DFT results

sulvanite-type TaCu$_3$Se$_4$ by DFT (r2SCAN) => mean electron effective mass 1.10 m_e
YSrIO$_6$ in P-31c by DFT (r2SCAN) => mean electron effective mass 0.75 m_e
BeO in I4/m by DFT (r2SCAN) => mean electron effective mass 0.63 m_e
ordered Cd$_{0.75}$Zn$_{0.25}$S in P-43m by DFT (r2SCAN) => mean electron effective mass 0.17 m_e
PaK$_5$O$_5$ in C2/m by DFT (r2SCAN) => mean electron effective mass 0.87 m_e
MnP$_2$O$_8$ in C2/c by r2SCAN+U => mean electron effective mass 6.60 m_e
TlCaF5 in C2/c by DFT (r2SCAN) => mean electron effective mass 0.80 m_e
CsBr$_3$ in Pnma by r2SCAN+rVV10 => mean electron effective mass 9.60 m_e
PdNiTlF$_5$ in Imma by r2SCAN+U => mean electron effective mass 2.10 m_e
AcTb$_3$S$_6$ in P2$_1$/m by r2SCAN+rVV10 => mean electron effective mass 0.64 m_e
Y3Ag3SnS8 in R-3m by DFT (r2SCAN) => mean electron effective mass 0.45 m_e
LiCrV(P2O7)2 in P1 by r2SCAN+U => mean electron effective mass 5.50 m_e
TiNa$_3$Cl$_7$ in Cm by r2SCAN+rVV10 => mean electron effective mass 7.90 m_e
ZrAg$_2$F$_8$ in P-3m1 by DFT (r2SCAN) => mean electron effective mass 1.10 m_e
CrTl$_3$F$_6$ in P2$_1$/c by r2SCAN+U => mean electron effective mass 0.65 m_e
NaBa2Al2H11 in I4/mmm by DFT (r2SCAN) => mean electron effective mass 0.58 m_e
TbSm$_3$K$_4$Te$_8$ in R-3m by r2SCAN+rVV10 => mean electron effective mass 0.52 m_e
RhZnSr$_2$O$_5$ in Cmc2$_1$ by DFT (r2SCAN) => mean electron effective mass 3.60 m_e
Pd$_2$LiK$_3$O$_6$ in C2/m by DFT (r2SCAN) => mean electron effective mass 2.70 m_e
K$_2$SbCl$_5$ in P2$_1$/c by r2SCAN+rVV10 => mean electron effective mass 2.00 m_e
C$_7$H$_{10}$F$_6$O$_4$ in C2/c by r2SCAN+rVV10 => mean electron effective mass 1.50 m_e
ScGdH$_2$Br$_4$ in P-6m2 by r2SCAN+rVV10 => mean electron effective mass 9.20 m_e
roubaultite (Cu$_2$U$_3$O$_8$(CO$_3$)$_2$(OH)$_2$·4H$_2$O) by r2SCAN+rVV10 => mean electron effective mass 27.00 m_e
YBa$_2$O$_3$Br in P4/nmm by DFT (r2SCAN) => mean electron effective mass 0.77 m_e
LiCeTeSe in R3m by r2SCAN+rVV10 => mean electron effective mass 2.70 m_e
RbPN2 in C2/c by DFT (r2SCAN) => mean electron effective mass 0.45 m_e
V$_2$Cu$_3$Bi$_4$O$_{14}$ in P-1 by DFT (r2SCAN) => mean electron effective mass 17.00 m_e
Sm$_2$OS$_2$ in P2$_1$/c by DFT (r2SCAN) => mean electron effective mass 2.20 m_e
Ta$_2$RaK$_2$O$_7$ in I4/mmm by DFT (r2SCAN) => mean electron effective mass 0.49 m_e
Na2PbHfTe4 in P2/m by r2SCAN+rVV10 => mean electron effective mass 0.49 m_e
BiYRb$_2$Te$_4$ in P2/m by r2SCAN+rVV10 => mean electron effective mass 0.29 m_e
C10H8Cu3I3N2S in P-1 by r2SCAN+rVV10 => mean electron effective mass 5.40 m_e